Calculated properties

Within LAK on r2SCAN geometries, a Zn atom (bonded to 4 O and 1 H; to 4 O without the defect; 1.90 Å from the defect) at an O vacancy holding one H (charge -1; as H on metal; the missing O was bonded to 1 In and 3 Zn; nearest metals In at 1.4 Å, Zn at 2.2 Å, Zn at 2.4 Å, Zn at 3.0 Å and In at 3.2 Å) in glassy InGaZnO4 (remark: such values missed their lab check; a learned potential made the glass; metals trap two of the electrons, and in HSE06 such forms are almost never as stable as charge +1; includes a lasting rearrangement of the glass) is found to have a nuclear quadrupole coupling constant C_Q of ⁶⁷Zn of -12.1 MHz.